Computed values

crystal  system  theory  computed band gap Eg [eV]
ZrSeTe  sheet  r²SCAN  0.56